| Crystal | Functional | Result |
|---|---|---|
| CH3N(CH)CH adsorbate on Ni(111) | rev-vdW-DF2 | nearest-neighbour C_ads–Ni_surf distance 1.88 Å; nearest-neighbour N_ads–Ni_surf distance 2.24 Å; r_max(C–H), adsorbate-internal bonds 1.11 Å; r_max(C–N), adsorbate-internal bonds 1.47 Å |
| CH adsorbate on the Al/Ni-terminated NiAl(110) facet | rev-vdW-DF2 | nearest-neighbour C_ads–Ni_surf distance 1.94 Å; nearest-neighbour C_ads–Al_surf distance 2.10 Å; C–H bond length in the adsorbate 1.11 Å |